Calculated properties

NaNbS2 (P63/mmc) / DFT-r2SCAN / crystal density: 4.18 g/cm³ / formation energy ΔEcp relative to the most competing phases: -70 meV per atom / cohesion energy: 4.79 eV/atom
Ga₂SeS (Pnma) / r²SCAN+D4 / average volume per atom: 23.3 Å3/atom
SiBr2Cl4 (C2) / an independent-particle absorption spectrum (r²SCAN+rVV10, shifted to HSE06's gap) / refractive-index anisotropy at 589 nm: 0.575 / theoretical absorption onset offset E_onset − Eg: 0.00 eV
Pd3PtAl3Si (R3) / DFT-r2SCAN / magnetization M: 0.00 μ_B/atom